First-principles data

formula	case	functional	remark	binding energy (positive if bound) relative to a free NH radical (Fermi level at mid-gap of β-Ga2O3) [eV]
O vacancy with added NH near the interface of amorphous Al₂O₃ on β-Ga₂O₃(2̄01)	within non-crystalline Al₂O₃, 1.1 Å from interface no. 1	HISS	one site in one model; a lower structure may be missing; not checked against measurements	4.04